insertion SiF₄(g) + SiF₂(g) → SiF₃SiF₃(g) / ωB97X-D3(BJ) / bond length r(Si–F) (reactant 1, reacting bond) 1.57 angstrom / Mayer bond order of the first reactant's reacting silicon–fluorine bond 1.20 / Hirshfeld partial charge on the Si atom of the first reactant 0.69 e
the intermediate in the aqueous cleavage of the Si-F bond of Si(OH)3-F by water, no further explicit waters, etchant at 1 mol/L, associative path; at this point: adduct / B3LYP-D4/C-PCM / Si–F distance to the leaving group 1.680 angstrom